DFT-PBE run on TeSe8 (P1) finished: mean bond length at the Se site for 2-fold coordination = 2.438 Å
PBE+D3(BJ) run on Ge2SeS3 (Cm) finished: mean bond length at the Se site for 2-fold coordination = 2.377 Å, mean bond length at the S site for 2-fold coordination = 2.248 Å